formula	symmetry	system	theory	remark	result
h-boron nitride	No. 194	vacancy-beryllium pair (VN–BeB), at the measured lattice, charge +1, spin 1/2, about Cs symmetry, nucleus: Be with 3 N at 1.56 to 1.92 Å, part of the defect, 3.0 Å from the atom with the most spin	r²SCAN on HSE06 geometries	this charge is never the stable one; the sign means little, as η is near 1	beryllium-9 nuclear quadrupole coupling constant (NQCC) -2.22 MHz
amorphous gallium-zinc oxide (1:1 Ga:Zn)	-	O atom (bonded to 1 Ga and 2 Zn; 3.97 Å from the defect) at an O vacancy holding two H (charge 0; as two H on metals; the missing O was bonded to 1 Ga and 2 Zn; nearest metals Ga at 1.8 Å, Zn at 2.0 Å, Zn at 2.1 Å, Zn at 2.8 Å and Zn at 3.7 Å)	LAK on r²SCAN geometries	such values missed their lab check; a learned potential made the glass	electric quadrupole coupling constant C_Q of the O-17 nucleus 4.62 MHz
amorphous InGaZnO₄ bearing OH, reconstructed and then loaded with 6.9 HF per square nanometre	-	recoil ejection of GaF2 from the surface, 11.92 eV center-of-mass recoil of GaF₂ along the outward normal, with its Ga atom 1.08 Å below the highest atom and 2 Ga-O bonds to the substrate, cell area 1.16 nm², T = 0 K, one trajectory	r²SCAN molecular dynamics	a learned potential made the glass	magnetization integrated over the atomic spheres of the GaF₂ at 151.3 fs 0.57 μ_B
Ge₄Se₃S	No. 2	boron incorporated on the sulfur sublattice (BS), chemically ordered alloy	DD-RSH-CAM	-	B–Se nearest-neighbour bond length for charge +3 2.03 Å; displacement of B from the lattice site in charge state +3 1.97 Å
O interstitial near the SiO₂/4H-SiC(112̄0) interface	-	0.0 Å deep in the amorphous SiO₂ measured from interface #1, number of Si bonds 3 for charge +2 e and 2 for charge -2 e	HSE06	one site in one model	net spin magnetic moment in charge state 0 0.00 μ_B; d(O–C), shortest bond of the O atom, q = 0 1.426 Å; IAO-based partial atomic charge on O at total charge 0 -0.67 e
isolated Sb(ads) at step B (triangular microfacet) of Pt(111)	-	-	transition-state theory on PBEsol	the same calculation in r2SCAN+rVV10 missed its lab check on barriers; the prefactor is assumed, and may be tenfold off	single-path rate of adatom descent at the step via atomic exchange at 25 °C 4.4 s⁻¹; single-path rate of adatom descent at the step via atomic exchange at 100 °C 1000 s⁻¹; single-path rate of adatom descent at the step via atomic exchange at 250 °C 490000 s⁻¹; single-path rate of adatom descent at the step via atomic exchange at 400 °C 1.5e+07 s⁻¹
planar-constrained hexagonal h-BeO with 8.33% of the cations replaced by Zn	-	fully relaxed Be₄₄Zn₄O₄₈ supercell, one special quasi-random structure	HSE06 on r²SCAN+rVV10 geometries	not checked against measurements	VBM relative to wurtzite, aligned at the anions -0.33 eV; conduction band minimum relative to that of the wurtzite phase, anion-aligned -1.06 eV
bare m-HfO₂(001) surface	-	Cl atom (bonded to Si, and to 2 Hf of the surface; one of 2 alike) of intact adsorbed SiCl4, surface coverage 0.95 nm⁻²	r²SCAN ΔSCF on r²SCAN+rVV10 geometries	its lab check passed, but had no case like this; the surface is metastable, as it has a lower form; at best metastable, as a reacted form is lower	Cl 2p3/2 binding energy (referenced to the vacuum level of the adsorbate-free surface, calibrated to one measured line) 204.66 eV
an intermediate of the gas-phase silylation In(CH3)3 + Si2Cl6 → In(SiCl3)(CH3)2 + SiCl3CH3	-	singlet, whose only reacting bonds are the old Si-Si and the new Si-C	ωB97X-D3(BJ)	-	d(Si–C) for the bond formed by the reaction 1.90 Å; Mayer bond order of the Si–C bond formed in the reaction 1.04
a-SiO₂-coated a-InGaZnO₄	-	added C atom (bonded to 2 O at 1.25 to 1.27 Å and 1 In at 2.23 Å; 4.1 Å into the amorphous InGaZnO4 from the interface) at C on O's site with added H (charge +5; 5.2 Å into the amorphous InGaZnO4 from the interface) in a stack	HSE06 ΔSCF	atoms' shifts narrowly missed their lab check; one small model of the interface; includes a wider rearrangement of the stack; an unsure alignment; atoms move off their sites	C 1s core-electron binding energy (CEBE) relative to Ev of amorphous InGaZnO₄, after one-point calibration to experiment 285.81 eV
porous methylated silica glass (SiCOH) containing two CH3 groups per three Si (modeled by Si₂₇C₁₈O₄₅H₅₄)	-	reaction Si-CH3 + H2S → Si-SH + CH4 of one molecule with one Si-CH3 bond, at one 1.84 Å bond picked as typical, with the attacked Si bonded to O at 1.62, O at 1.62, O at 1.64 and C at 1.84 Å, and the leaving C to H at 1.09, H at 1.09, H at 1.10 and Si at 1.84 Å at angles of 111°, 111° and 111° to the bond	r²SCAN+rVV10	not checked against measurements; the glass is a bond-switching model	energy of the pre-reaction complex relative to the gas-phase molecule and the bare glass -0.34 eV
isolated Sb adatom on graphene	-	-	rev-vdW-DF2	not checked against measurements	Ead, free-atom reference (negative for exothermic adsorption) -0.181 eV
palladium silicide(101̄0)	No. 189	Fe2P-type structure, 16.8 Å slab, relaxed in the 1×1 cell, cut between atomic planes 1.49 Å apart, with Pd and Si outermost on one side and Pd on the other, on the side cut with Pd and Si outermost, for the Si atom 1.86 Å below the outermost atom	r2SCAN	may depend on the slab's thickness; the slab may have begun to change phase, so it may depend on the thickness	z − z_bulk (z along the outward surface normal) 0.05 Å; in-plane displacement from the bulk position 0.11 Å; net Bader charge 0.92 e; shortest Si-Pd interatomic distance 2.396 Å
amorphous gallium-zinc oxide (5:1 Ga:Zn)	-	Ga atom (neighbours O at 1.88, 1.92, 1.96 and 1.97 Å; H at 1.68 Å; nearest metal Zn at 2.78 Å; 1.68 Å from the defect) at an O vacancy with one H 2.3 Å away (charge 0; as H on metal; the missing O was bonded to 3 Ga; the metals nearest to the vacant site are Ga at 1.8 Å, Ga at 2.0 Å, Ga at 2.2 Å, Ga at 3.1 Å and Zn at 3.4 Å)	HSE06 on r²SCAN geometries	not checked against measurements; a learned potential made the glass; this method's Ga and In couplings were 30 to 70% too small in two measured radicals; the isotropic part lacks core polarization; this form is never the stable one in HSE06	isotropic component of the ⁶⁹Ga hyperfine coupling tensor -37.6 MHz; principal hyperfine parameter Aii(⁶⁹Ga), smallest by absolute value -27.0 MHz; principal ⁶⁹Ga hyperfine coupling constant of intermediate magnitude -42.0 MHz; ⁶⁹Ga hyperfine principal value (largest in magnitude) -43.8 MHz
clean Ru(0001)	-	band of the antisymmetric N-C stretch of CH3 bonded to N (mixed with the rock of CH3 bonded to N; the 3rd highest in wavenumber of 3 such; 2 modes per cell) at the reacting site after the step Ti(NMe2)4 → Ti(NMe2)3* + NMe2*, 1.0 nm² supercell	rev-vdW-DF2	such values missed their lab check in r2SCAN+rVV10; the product may have lower forms	harmonic vibrational frequency (intensity-weighted average) 1007 cm^-1
reaction Rh(C2H4)2(acac)* → Rh(C2H4)(acac)* + C2H4* on Rh(111) precovered with 1.3 acac per nm²	-	1.57 nm² cell, acac: acetylacetonate	harmonic transition-state theory on RPBE//rev-vdW-DF2	DFT didn't follow the whole path; may be too fast, as any rise to the separated fragments isn't counted	log10 of the reactive uptake coefficient at 300 °C, excluding site blocking by the layer -20.9
reconstructed clean β-Si₃N₄(0001) surface after adsorption of 18.7 H/nm²	-	reaction 1/2 H2(g) → H(surface), surface unit cell of 1.50 nm²	r²SCAN+rVV10	not checked against measurements; a rebuilt layer, which a real surface needn't reach; its edge-sharing tetrahedra may be unusually reactive	mean ΔE_rxn from zero up to this coverage -0.75 eV; mean ΔE_rxn from 12.0 nm⁻² up to this coverage 0.23 eV
monoclinic gallia	-	mercury incorporated on the gallium sublattice (HgGa), charge 0, spin 1/2, on the Ga site with 6 O at a mean 2.00 Å, about C1 symmetry, nucleus: O with 3 Ga at 1.88 to 2.13 Å and 1 Hg at 2.15 Å, 2.15 Å from the atom with the most spin	DD-PBE0 on HSE06 geometries	-	isotropic ¹⁷O HFCC -47.9 MHz; ¹⁷O dipolar hyperfine coupling T (A∥ = a_iso + 2T) -35.6 MHz; oxygen-17 quadrupole coupling constant (QCC) 3.23 MHz; Voronoi spin population of the atom 0.208 electrons
fluorinated wurtzite ZnO(101̄0) with 11.9 F/nm²	-	ligand transfer F* + Htfac → tfac* + HF (tfac = trifluoroacetylacetonate), which hands tfac to a top Zn atom (originally bonded to 4 F and 1 O), surface unit cell of 1.34 nm²	ωB97M-V//r²SCAN+rVV10	not checked against measurements; the surface is metastable, as it has a lower form	E_ads before reaction (negative = bound) -1.03 eV; ΔEr from isolated reactants to desorbed products -0.47 eV; ΔE from separated reactants to adsorbed products, prior to desorption -0.73 eV; product desorption energy 0.25 eV; overall reaction energy for the lowest-energy surface structure found, separated reactants to separated products -0.54 eV
gallium(III) arsenide	-	oxygen-gallium pair (OAs–GaAs), energetically preferred configuration in each charge state	HSE06	the spin is unsure	lowest principal elastic dipole moment at charge +1 and EF = Ev (positive sign: defect expands the lattice) -11.7 eV; intermediate principal value of the elastic dipole tensor (positive = expansive) for charge state +1, Fermi level at the VBM -5.1 eV; largest principal value of the elastic dipole tensor in charge state +1 with the Fermi level at the VBM (positive for lattice expansion) 9.3 eV
H diffusion in fcc Cu along the Σ3 (111) symmetric tilt grain boundary with tilt axis [11̄0]	-	-	RPBE	the same calculation in r2SCAN missed its lab check	Em of interstitial H along [11̄0] 0.31 eV; Em of interstitial H along [112̄] 0.31 eV
SiGe (F-43m) with V replacing 3.12% of the Ge atoms (7.3×10²⁰ cm⁻³)	-	ordered alloy, neutral dopants in a periodic supercell, undoped r2SCAN lattice parameters, without SOC	TASK on r²SCAN geometries	not checked against measurements	majority-channel V d-level centroid in the conduction band, E − E_VBM 1.34 eV; onset of the majority-spin V d-derived states in the conduction band above the VBM 1.06 eV; top of the spin-majority V d-derived band in the CB, measured from the VBM 1.76 eV; occupation of the majority-spin V d level in the conduction band 0.0 %; V character of the majority spin V d-derived conduction-band level 52 %
zinc blende SiGe	No. 216	manganese incorporated on the silicon sublattice (MnSi), an ordered alloy, charge -1, spin 2, about Cs symmetry, nucleus: Si with 4 Ge at 2.37 to 2.41 Å, 3.95 Å from the atom with the most spin, mean of 2 alike	HSE06	may be spin-contaminated; the isotropic part lacks core polarization	²⁹Si A-tensor principal component of least magnitude -4.51 MHz; middle principal silicon-29 HFC value by magnitude -4.68 MHz; silicon-29 hyperfine interaction along the principal axis of strongest coupling -5.76 MHz
chlorine substituting for oxygen in amorphous indium gallium zinc oxide (In:Ga:Zn = 3:2:1)	-	-	r2SCAN	a learned potential made the glass; not checked against measurements; some of its traps are shallow in r2SCAN, and may ionise in a larger cell	standard deviation of the (+1/-1) charge transition level over sites 0.31 eV
the reaction TiCl4* + SiH3* → TiCl3* + SiH3Cl* on Si/Ti-terminated Ti5Si3(0001)	-	-	harmonic transition-state theory on optB88-vdW//rev-vdW-DF2	the same calculation in rev-vdW-DF2 missed its lab check on barriers; the program warned about an electronic state; a much lower path may exist; only an estimate, as no saddle converged; further bonds break past the saddle	log10 k_fwd (s⁻¹ per site, unit coverages) at 200 °C -17.9; log10 k_fwd (s⁻¹ per site, unit coverages) at 300 °C -12.4; log10 k_fwd (s⁻¹ per site, unit coverages) at 400 °C -8.4; log10 of the reverse rate coefficient in s⁻¹ per surface site at 300 °C, for unit coverages of the reacting species -18.4
bulk CaF2	Fm-3m	etch reaction CaF2(s) + 2 PMe3(g) → CaF2(PMe3)2(g)	rev-vdW-DF2//r²SCAN+rVV10	only r2SCAN+rVV10 has a lab check's verdict	overall reaction energy, normalized per atom removed 2.63 eV
In-Ga-Zn oxide (amorphous, 2:1:3 metal atomic ratio)	-	O atom (neighbours Zn at 1.94 Å (which has 5 O), Zn at 2.01 Å (4 O), In at 2.21 Å (6 O), In at 2.21 Å (5 O); 3.73 Å from the defect) at an O vacancy (charge 0; the missing O was bonded to 1 Ga and 3 Zn; nearest metals Ga at 1.6 Å, Zn at 1.7 Å, Zn at 1.9 Å, Zn at 2.4 Å and Zn at 3.4 Å)	LAK on r²SCAN geometries	such values missed their lab check; a learned potential made the glass; the sign means little, as η is near 1	electric quadrupole coupling constant C_Q of the O-17 nucleus 1.95 MHz; EFG asymmetry parameter η 0.91
surface Si vacancy on Si-terminated WSi₂(101) (C11b phase)	-	lowest-energy termination, no surface reconstruction	PBEsol	the same calculation in r2SCAN missed its lab check on pure metals' adatoms; this ideal face wouldn't be stable in equilibrium	energy barrier to migration parallel to [010] 1.16 eV; migration energy perpendicular to [010] 1.54 eV
O_As near the Al₂O₃/As-terminated In₀.₅Ga₀.₅As(001) interface	-	depth 4.4 Å into In₀.₅Ga₀.₅As from interface 1 (top As-terminated In₀.₅Ga₀.₅As(001)/Al₂O₃ interface), bonded to 2 Ga and 2 In	r2SCAN	one site in one model; a metastable level in HSE06; includes a wider rearrangement of the stack; the same calculation in HSE06 missed its lab check	thermodynamic charge transition level ε(0/-1) referenced to the In₀.₅Ga₀.₅As valence band maximum 0.05 eV
SiH₃/Mo₃Si(110) (Si termination, CO precoverage 3.0 nm⁻²)	-	1.35 nm² surface supercell	r²SCAN+rVV10//rev-vdW-DF2	the same calculation in rev-vdW-DF2 missed its lab check on clean surfaces	formation energy (reference species: SiH₄(g), H₂(g)) -1.29 eV; change in adsorption energy relative to the clean surface (positive = weaker binding) 0.02 eV
the aqueous cleavage of the Si-O bond of Si(NH2)(OH)2-OSiH3 (a cluster model of silicon oxynitride) by F⁻ with NH4⁺	-	3 further explicit waters, etchant at 1 mol/L, its parts already together, associative path	ωB97M-V/SMD//B3LYP-D4	this method missed its lab check	contribution of the gas-phase electronic energy to Δ‡G at T = 25 °C -66.4 kJ mol⁻¹; continuum solvation contribution to the Gibbs energy of activation at 25 °C 50.5 kJ mol⁻¹; ΔZPVE term in ΔG‡ (25 °C) 13.3 kJ mol⁻¹; thermal correction to ΔH‡ at 25 °C (ZPE not included) -4.0 kJ mol⁻¹; entropic contribution (−TΔS‡) to the Gibbs free energy of activation at 25 °C 63.3 kJ mol⁻¹
near-interface V_Si in the HfO₂/SiO₂/Si(110) gate stack	-	6.5 Å into the Si from interface 4, the lower (110) face of Si against SiO2, at a site bonded to 4 Si	HISS	one site in one model; shallow levels aren't counted; a nearby site is lower; a lower state of another sort isn't counted	stable charge state at the Si VBM 1 e; stable charge state with the Fermi level at the conduction band minimum of Si -2 e